Computed values

1. Li2TaSbO6 (space group R-3): DFT-PBE (remark: without LO-TO splitting) highest zone-center phonon 815 cm-1
2. L12 Cu<sub>3</sub>Pd (space group Pm-3m), -1% biaxial strain in the (001) plane: DFT-PBEsol (remark: without LO-TO splitting) highest zone-center phonon 256 cm-1
3. orthorhombic Ag<sub>2</sub>PtH<sub>2</sub> (space group Immm): PET-MAD-S 1.6 (machine-learned potential) (remark: without LO-TO splitting) highest zone-center phonon 1993 cm-1
4. MoSi2-type AlAu<sub>2</sub>: rev-vdW-DF2 (remark: without LO-TO splitting) highest zone-center phonon 191 cm-1